We ran r2SCAN+U on Ba4Co6F19 [C2] and found that its energy above the convex hull is 48 meV per atom and its density is 5.00 g/cm3.